With r2SCAN+rVV10, we obtain for trimethylaluminium adsorbed on a full inhibitor layer of bis(dimethylamino)dimethylsilane (bound by SiMe2(NMe2)2 → SiC4H12N* + C2H6N*; 1.3 per nm²), less one molecule per cell, on bare W(110) slab (supercell area of 1.48 nm²) a shortest Al–W distance between the molecule and the surface (Al in the molecule, W in the surface) of 2.74 Å, an elevation of the precursor's Al above the highest non-hydrogen atom of the undisturbed layer of -1.3 Å and a net Bader charge of the adsorbed molecule of 0.03 e.